DFT results

r2SCAN+rVV10 run on clean β-Ga₂O₃(010) slab, surface O atom (bonded to H and 2 Ga; donating an H bond to Cl; 0.9 Å above the adsorbate-free surface's top heavy atom) beside reacted HCl (split into Cl (on Ga) and H (on O)), surface concentration Γ = 0.73 nm⁻² (remark: the surface is metastable, as it has a lower form; other products may be lower) finished: bonded O–H distance = 0.98 Å, distance from O to its nearest bonded Ga neighbour = 1.92 Å, O-Ga bond length (max) = 1.95 Å, donated H-bond length (H···Cl) = 2.19 Å